DFT results

Crystal  Symmetry  Method  Result
LaAu3  Fm-3m  r²SCAN  modulus of elasticity in shear 2.7 GPa; elastic modulus (E) 8.0 GPa; transverse contraction ratio 0.49; density ρ 13.5 g/cm^3; K 90.8 GPa; AU 4.6
Y3Rh2Au  P4/mmm  r²SCAN  hyperbolic bandwidth 0.00 eV; average interband dielectric loss factor ε″ over the 800–2500 nm band 27
BaGaSbF  P4/nmm  r2SCAN+rVV10  resistivity–mean free path product along the worst axis 186 ×10⁻¹⁶ Ω m²
NbPd2Zn  P4/mmm, No. 123  r²SCAN  niobium 4d density of states at the Fermi energy per eV per niobium atom 1.02; palladium 4d density of states at the Fermi energy per eV per palladium atom 0.26; zinc 3d density of states at the Fermi energy per eV per zinc atom 0.006
BaLaIrO6  P312  r²SCAN  average partial charge on barium by Bader partitioning 1.68 e; average partial charge on lanthanum by Bader partitioning 2.16 e; average partial charge on iridium by Bader partitioning 2.42 e; average partial charge on oxygen by Bader partitioning -1.04 e
CaIr2Al5  Immm  r²SCAN  minimum Ir–Al interatomic distance 2.40 angstrom; minimum Ca–Ir interatomic distance 3.26 angstrom
LaAc3Al4O12  R-3m, No. 166  r²SCAN  splitting of the top two valence bands 0.00 eV
Mg2ScS3  P-3m1, No. 164  r²SCAN  absorptive part of the interband relative permittivity at 3 eV 0.75; absorptive part of the interband relative permittivity at 5 eV 3.1
Sc3Pt2Au  P4/mmm, No. 123  r²SCAN  hyperbolic bandwidth 0.00 eV; average interband dielectric loss factor ε″ over the 800–2500 nm band 16
RbNpF5  C2/c, No. 15  HSE06  calculated direct band gap 4.11 eV
La4SnTe2S  Imma, No. 74  r2SCAN+rVV10  sulfur 3p density of states at the Fermi energy per eV per sulfur atom 0.036
La2Cu(SeO3)4  P21/c  r²SCAN  hole mass parallel to the c-axis 17 m₀; hole effective mass along the b axis 23 m₀
CsAg3S2  C2/m, No. 12  r²SCAN  B0 36 GPa
C13H9CdNO4  C2/c, No. 15  r2SCAN+rVV10  hole effective mass mh* at 7° from [001] 9.9 m₀; hole effective mass along the b axis 18 m₀; hole effective mass mh* at 7° from the (100) normal 26 m₀
La2RuC4  Ibam  r²SCAN  stiffness matrix element C11 241 GPa; stiffness matrix element C12 121 GPa; stiffness matrix element C13 71.7 GPa; stiffness matrix element C22 173 GPa; stiffness matrix element C23 55.0 GPa; stiffness matrix element C33 271 GPa
ScGa2Al  P4/mmm, No. 123  r²SCAN  CIELAB lightness L* 86; a* -3; CIE b* -1; C* value in CIELAB color space 4